Computed values

With r2SCAN, we obtain for Sn<sub>4</sub>AuNi<sub>3</sub>La<sub>2</sub> (P-4m2) a La-5d N(E<sub>F</sub>) per eV per La atom of 0.65, a La-4f N(E<sub>F</sub>) per eV per La atom of 0.089, a Ni-3d N(E<sub>F</sub>) per eV per Ni atom of 0.55, an Au-5d N(E<sub>F</sub>) per eV per Au atom of 0.097, a Sn-5s N(E<sub>F</sub>) per eV per Sn atom of 0.039 and a Sn-5p N(E<sub>F</sub>) per eV per Sn atom of 0.31. Calculations on ordered Hf<sub>0.75</sub>Zr<sub>0.25</sub> (Imm2) with r2SCAN yield a Hf-5d N(E<sub>F</sub>) per eV per Hf atom of 0.55 and a Zr-4d N(E<sub>F</sub>) per eV per Zr atom of 0.63. With r2SCAN, we obtain for Al<sub>4</sub>RuSc<sub>2</sub>Ge<sub>2</sub> (I4/mmm) a Sc-3d N(E<sub>F</sub>) per eV per Sc atom of 0.73, a Ru-4d N(E<sub>F</sub>) per eV per Ru atom of 0.40, an Al-3p N(E<sub>F</sub>) per eV per Al atom of 0.29, a Ge-4s N(E<sub>F</sub>) per eV per Ge atom of 0.007 and a Ge-4p N(E<sub>F</sub>) per eV per Ge atom of 0.19. With r2SCAN, we obtain for Pt<sub>2</sub>Rh<sub>9</sub>Co (P4/mmm) a Co-3d N(E<sub>F</sub>) per eV per Co atom of 0.72, a Rh-4d N(E<sub>F</sub>) per eV per Rh atom of 1.22 and a Pt-5d N(E<sub>F</sub>) per eV per Pt atom of 0.94. Calculations on RhPd2Pt5 (Fmmm) with r2SCAN yield a Rh-4d N(E<sub>F</sub>) per eV per Rh atom of 1.32, a Pd-4d N(E<sub>F</sub>) per eV per Pd atom of 0.88 and a Pt-5d N(E<sub>F</sub>) per eV per Pt atom of 1.05. Calculations on Pt<sub>2</sub>AgTe<sub>3</sub> (P-3m1) with r2SCAN yield an Ag-4d N(E<sub>F</sub>) per eV per Ag atom of 0.025, a Pt-5d N(E<sub>F</sub>) per eV per Pt atom of 0.075, a Te-5s N(E<sub>F</sub>) per eV per Te atom of 0.006 and a Te-5p N(E<sub>F</sub>) per eV per Te atom of 0.20. With r2SCAN, we obtain for Al<sub>2</sub>InAg<sub>2</sub> (P4/mbm) an Ag-4d N(E<sub>F</sub>) per eV per Ag atom of 0.046, an In-5s N(E<sub>F</sub>) per eV per In atom of 0.13, an In-5p N(E<sub>F</sub>) per eV per In atom of 0.33 and an Al-3p N(E<sub>F</sub>) per eV per Al atom of 0.24. With r2SCAN, we obtain for Cu<sub>3</sub>SbSe<sub>4</sub> (P-43m) a Cu-3d N(E<sub>F</sub>) per eV per Cu atom of 0.24, a Sb-5s N(E<sub>F</sub>) per eV per Sb atom of 0.099, a Sb-5p N(E<sub>F</sub>) per eV per Sb atom of 0.062 and a Se-4p N(E<sub>F</sub>) per eV per Se atom of 0.28. With r2SCAN, we obtain for Cu5Si2 (Cmcm) a Cu-3d N(E<sub>F</sub>) per eV per Cu atom of 0.12 and a Si-3p N(E<sub>F</sub>) per eV per Si atom of 0.52. With r2SCAN+U+rVV10, we obtain for NiCuF<sub>2</sub> (R-3m) a Cu-3d N(E<sub>F</sub>) per eV per Cu atom of 0.083, a Ni-3d N(E<sub>F</sub>) per eV per Ni atom of 0.014 and a F-2p N(E<sub>F</sub>) per eV per F atom of 0.001. Calculations on Ni<sub>2</sub>Y<sub>2</sub>Si<sub>3</sub> (Cmcm) with r2SCAN yield an Y-4d N(E<sub>F</sub>) per eV per Y atom of 0.46, a Ni-3d N(E<sub>F</sub>) per eV per Ni atom of 0.61 and a Si-3p N(E<sub>F</sub>) per eV per Si atom of 0.25. With r2SCAN, we obtain for Sn<sub>4</sub>Ir<sub>3</sub>NiMg<sub>2</sub> (P-4m2) a Ni-3d N(E<sub>F</sub>) per eV per Ni atom of 0.32, an Ir-5d N(E<sub>F</sub>) per eV per Ir atom of 0.49, a Sn-5s N(E<sub>F</sub>) per eV per Sn atom of 0.052 and a Sn-5p N(E<sub>F</sub>) per eV per Sn atom of 0.36.